Simulation summary

rev-vdW-DF2 predicts that an ordered monolayer of the alkene C6H12 (C-H* + R-CH=CH2 → C-CH2CH2R*, R = butyl) on H-passivated diamond(111) surface, with every outermost C atom capped by one H (4.56 molecules per nm², 1 per cell) (remark: not checked against measurements) has an average reaction energy per adsorbate (uncoated surface and gas as reference, negative = favourable) of -0.66 eV and a ΔE_rxn per unit area (vs uncoated surface + gas, negative if exothermic) of -3.0 eV/nm².

r2SCAN + harmonic transition-state theory predicts that a threefold-coordinated Ga atom with one dangling bond and three N neighbours, near the interface between HfO2 and GaN(0001) (0.7 Å into the GaN from interface 1, the Ga face, (0001), of GaN against HfO2, total charge 0, reaction: Ga-H + H2O → Ga-OH + H2) (remark: one path at one site in one model; only H's modes are counted, with one too many at the saddle; no tunnelling; not checked against measurements) has a H/D KIE for the forward step at 125 °C of 2.0, a H/D KIE for the forward step at 400 °C of 1.3, a hydrogen/deuterium rate ratio of the back reaction at 125 °C of 1.2 and a hydrogen/deuterium rate ratio of the back reaction at 400 °C of 1.1.

r2SCAN meta-GGA predicts that GaAlAs2 (P-4m2) with Be on 6.25% of the Ga sites (6.8×10²⁰ cm⁻³) (ordered alloy, periodic array of neutral dopants, at the undoped r2SCAN lattice, no spin-orbit coupling) (remark: not checked against measurements) has a Fermi level position below the valence band maximum of 0.179 eV and a conduction band minimum relative to the Fermi level of 1.650 eV.

r2SCAN meta-GGA gives dissolved Sb in HfN (hafnium nitride) in Fm-3m, #225 (rich limits set by the pure elements or spontaneous vacancies, ignoring other compounds) (remark: this method missed its lab check) an equilibrium activation energy for diffusion by the Hf vacancy mechanism, relative to its most stable site (Hf-rich limit) of 4.99 eV, an equilibrium activation energy for diffusion by the N vacancy mechanism, relative to its most stable site (Hf-rich limit) of 2.81 eV, an equilibrium activation energy for diffusion by the Hf vacancy mechanism, relative to its most stable site (N-rich limit) of 3.90 eV and an equilibrium activation energy for diffusion by the N vacancy mechanism, relative to its most stable site (N-rich limit) of 5.27 eV.